Simulation summary

Q: What does r2SCAN on r2SCAN+rVV10 geometries give for a surface Hf atom (bonded to 6 O, and to O and C of the adsorbate; 1.6 Å below the adsorbate-free surface's top heavy atom) beside intact adsorbed CO2 on hydroxylated monoclinic HfO$_2$($\bar{1}$11) surface (2.3 terminal OH/nm², 2.3 bridging OH/nm²) (coverage 0.76 per nm²) (remark: at best metastable, as a reacted form is lower)?
A: The Bader charge of Hf (ground state) is 2.66 e and the Bader charge of Hf (with the core hole, counting its charge) is 2.80 e.

Q: What does r2SCAN on r2SCAN+rVV10 geometries give for a Hf atom (in Cl3Hf; bonded to 3 Cl, and to O of the surface) of the adsorbed product of the step O-H* + HfCl4 → O-HfCl3* + HCl on α-cristobalite SiO2(101) with 2.4 OSiMe3 and 2.4 OH per nm² (coverage 0.61 per nm²) (remark: one of several forms of this termination; the product may have lower forms)?
A: The Bader charge of Hf (ground state) is 2.39 e, the Bader charge of Hf (with the core hole, counting its charge) is 2.43 e and the adsorbate's gain of Bader electrons with the core hole (which overstates the charge transfer) is 0.33.